A sheet of LiAuI4 (P21/c) (1 layer) was studied in MACE-MPA-0+D3(BJ) (machine-learned potential), where its formation energy equals -0.7 eV per atom.
HfGeSiN4 (I212121) was studied in DFT (PBE), where its formation energy equals -0.9 eV per atom.
Within DFT (PBE), a sheet of CrNbSe4 (P2/m) (1 layer) (remark: doubtful: it includes the strain energy of another functional's geometry) is found to have a formation energy of -0.7 eV per atom.
Within MACE-MPA-0+D3(BJ) (machine-learned potential), potassium bismuthate (KBiO3) (R-3c) is found to have a formation energy of -1.4 eV per atom.
TiAl2 (I41/amd) was studied in vdW-DF-cx (remark: doubtful: it includes the strain energy of another functional's geometry), where its formation energy equals -0.4 eV per atom.
ordered Si0.625Ge0.375 (P1) was studied in DFT (PBE), where its formation energy equals 0.2 eV per atom.
Within DFT (LDA), TiSnSe4 (P21/m) (remark: doubtful: it includes the strain energy of another functional's geometry) is found to have a formation energy of -0.7 eV per atom.
Within PET-MAD-S 1.6 (machine-learned potential), Li2ZnGe (F-43m) is found to have a formation energy of -0.4 eV per atom.
Within MACE-MPA-0 (machine-learned potential), Ga2Te2Se (Cc) is found to have a formation energy of -0.4 eV per atom.
Within DFT (r2SCAN), MoAl5 (P6322) is found to have a formation energy of -0.3 eV per atom.
half-Heusler ScAuSn (F-43m) was studied in DFT (PBEsol), where its formation energy equals -0.8 eV per atom.
Within DFT (PBEsol), PtNiGeSi (Pmn21) is found to have a formation energy of -0.5 eV per atom.